Computed values

Q: What does PBEsol on HSE06 geometries give for Ru on Zr's site in monoclinic ZrO2 [P21/c] (charge -1, spin 1/2, about C1 symmetry, nucleus: Zr with 7 O at 2.05 to 2.27 Å, 3.17 Å from the atom with the most spin) (remark: hardly checked against measurements for such a metal; the isotropic part lacks core polarization)?
A: The ⁹¹Zr anisotropic hyperfine coupling constant b (A∥ = a + 2b) is -1.01 MHz.